* B2 NiAl (space group Pm-3m), vanadium (V, which isn't a vacancy) on Ni's site: DFT (PBEsol) (remark: not checked against measurements) isotropic principal value of the elastic dipole (positive if it expands the crystal) 6.4 eV
* diamond cubic Si (space group Fd-3m), Sb on Si's site, in its lowest form at each charge: DFT (r2SCAN) isotropic principal value of the elastic dipole (positive if it expands the crystal) (charge +1, Fermi level at the valence band top) 7.3 eV
* MgO, magnesium-site aluminum (Al(Mg)), minimum-energy configuration at every charge state: hybrid DFT (HSE06) (remark: not checked against measurements) isotropic principal value of the elastic dipole (positive if it expands the crystal) (charge +1, Fermi level at the valence band top) -3.6 eV
* zinc-blende Si0.5Ge0.5, silicon-site zinc (Zn(Si)), alloy with ordered site occupancies, energetically preferred defect structure taken separately for each charge: DD-r2SCAN (remark: not checked against measurements) isotropic principal value of the elastic dipole (positive if it expands the crystal) (charge -2, Fermi level at the valence band top) 1.6 eV